According to DFT (PBEsol), WAs [No. 186] has a density of states N(E) averaged over approximately EF ± 0.2 eV of 0.965 states/eV per atom and an average vF of 3.456 10⁵ m/s.
According to vdW-DF-cx, YBr [No. 164] has a density of states N(E) averaged over approximately EF ± 0.2 eV of 1.322 states/eV per atom and an average vF of 2.089 10⁵ m/s.
At the r2SCAN meta-GGA level, BiNbC₂ [No. 186] shows a density of states N(E) averaged over approximately EF ± 0.2 eV of 0.166 states/eV per atom.
At the MS2 level, TeMoO6 [P4/mmm] (at 6 GPa) (remark: doubtful: the average over energy may be far from the value at the Fermi level itself, and can even change the other way) shows a density of states N(E) averaged over approximately EF ± 0.2 eV of 0.043 states/eV per atom.